First-principles data

According to HSE06 on r2SCAN geometries, an O atom (bonded to 1 In, 1 Ga and 2 Zn; to 1 In, 1 Ga and 1 Zn without the defect; 2.50 Å from the defect) at interstitial H (charge -1; as H on metal; nearest metals Zn at 1.7 Å, In at 1.8 Å, Ga at 2.5 Å, Zn at 3.3 Å and Zn at 3.3 Å) in amorphous InGaZnO₄ generated with a cooling rate of 270 K/ps (remark: such values missed their lab check; a learned potential made the glass; usually not the lowest form at this charge) has a quadrupole coupling C_Q of ¹⁷O of 4.38 MHz.
According to DFT-r2SCAN, an O atom (bonded to 1 In, 1 Ga and 2 Zn; 3.50 Å from the defect) at an O vacancy (charge +2; the missing O was bonded to 2 Ga and 1 Zn; nearest metals Zn at 2.2 Å, Ga at 2.3 Å, Ga at 2.6 Å, Zn at 3.3 Å and Zn at 3.5 Å) in amorphous oxide with a metal composition of In:Ga:Zn = 1:2:1 (remark: such values missed their lab check; a learned potential made the glass; the sign means little, as η is near 1) has a quadrupole coupling C_Q of ¹⁷O of 1.90 MHz and a field-gradient asymmetry η of 0.98.
According to HSE06 on r2SCAN geometries, an O atom (bonded to 3 In; to 4 In without the defect; 1.71 Å from the defect) at an O vacancy (charge +2; the missing O was bonded to 3 In; nearest metals In at 2.1 Å, In at 2.1 Å, In at 2.3 Å, In at 3.5 Å and In at 3.6 Å) in amorphous-phase In₂O₃ (remark: such values missed their lab check; a learned potential made the glass; includes a lasting rearrangement of the glass) has a quadrupole coupling C_Q of ¹⁷O of 5.00 MHz.
According to HSE06 on r2SCAN geometries, an O atom (bonded to 2 In and 2 Zn at 1.97 to 2.30 Å) in amorphous indium-zinc oxide (2:1 In:Zn) (pristine, quenched model 1) (remark: such values missed their lab check; a learned potential made the glass) has a quadrupole coupling C_Q of ¹⁷O of 3.61 MHz.
At the HSE06 on r2SCAN geometries level, an O atom (bonded to 2 In and 1 Ga; 3.54 Å from the defect) at interstitial H (charge -1; as a hydroxyl; nearest metals In at 2.5 Å, Zn at 2.5 Å, In at 2.9 Å, Zn at 3.0 Å and In at 3.2 Å) in amorphous oxide with a metal composition of In:Ga:Zn = 2:2:1 (remark: such values missed their lab check; a learned potential made the glass; metals trap two of the electrons, and in HSE06 such forms are almost never as stable as charge +1; includes a lasting rearrangement of the glass) shows a quadrupole coupling C_Q of ¹⁷O of 5.67 MHz.
According to LAK on r2SCAN geometries, an O atom (bonded to 1 In and 3 Zn at 1.95 to 2.12 Å) in amorphous In-Ga-Zn oxide (In:Ga:Zn = 1:1:2) (defect-free, quenched sample 3) (remark: such values missed their lab check; a learned potential made the glass) has a quadrupole coupling C_Q of ¹⁷O of 1.10 MHz.
At the LAK on r2SCAN geometries level, an O atom (bonded to 3 In; 3.15 Å from the defect) at interstitial H (charge +1; as a hydroxyl; nearest metals In at 2.6 Å, Zn at 2.6 Å, In at 2.6 Å, In at 2.6 Å and In at 2.7 Å) in amorphous oxide with a metal composition of In:Ga:Zn = 5:1:3 (remark: such values missed their lab check; a learned potential made the glass) shows a quadrupole coupling C_Q of ¹⁷O of -2.42 MHz.
According to HSE06 on r2SCAN geometries, an O atom (bonded to 2 In and 2 Ga at 1.90 to 2.34 Å) in amorphous oxide with a metal composition of In:Ga:Zn = 4:2:3 (pristine, quenched model 4) (remark: such values missed their lab check; a learned potential made the glass) has a quadrupole coupling C_Q of ¹⁷O of 3.55 MHz.
At the DFT-r2SCAN level, an O atom (bonded to 2 In and 1 Ga; 3.94 Å from the defect) at interstitial H (charge +1; as a hydroxyl; nearest metals Zn at 2.5 Å, In at 2.6 Å, In at 2.7 Å, In at 2.9 Å and In at 3.2 Å) in amorphous oxide with a metal composition of In:Ga:Zn = 2:1:1 (remark: such values missed their lab check; a learned potential made the glass) shows a quadrupole coupling C_Q of ¹⁷O of 4.55 MHz and a field-gradient asymmetry η of 0.58.
According to DFT-r2SCAN, an O atom (bonded to 4 In; 2.47 Å from the defect) at interstitial H (charge +1; as a hydroxyl; nearest metals In at 2.7 Å, In at 2.8 Å, In at 2.8 Å, In at 3.0 Å and In at 3.0 Å) in amorphous indium-gallium oxide (3:1 In:Ga) (remark: such values missed their lab check; a learned potential made the glass; includes a lasting rearrangement of the glass) has a quadrupole coupling C_Q of ¹⁷O of 2.63 MHz and a field-gradient asymmetry η of 0.52.
At the HSE06 on r2SCAN geometries level, an O atom (bonded to 1 Ga and 3 Zn at 1.92 to 2.02 Å) in amorphous In-Ga-Zn oxide (In:Ga:Zn = 3:1:2) (defect-free, quenched sample 3) (remark: such values missed their lab check; a learned potential made the glass) shows a quadrupole coupling C_Q of ¹⁷O of 0.73 MHz.
At the DFT-r2SCAN level, an O atom (bonded to 1 In and 3 Zn; to 1 In and 2 Zn without the defect; 2.60 Å from the defect) at an O vacancy holding one H (charge -1; as H on metal; the missing O was bonded to 1 Ga and 2 Zn; nearest metals Ga at 1.5 Å, Zn at 1.7 Å, Zn at 1.8 Å, Zn at 2.7 Å and Ga at 3.3 Å) in amorphous oxide with a metal composition of In:Ga:Zn = 1:3:6 (remark: such values missed their lab check; a learned potential made the glass; metals trap two of the electrons, and in HSE06 such forms are almost never as stable as charge +1) shows a quadrupole coupling C_Q of ¹⁷O of 2.30 MHz and a field-gradient asymmetry η of 0.53.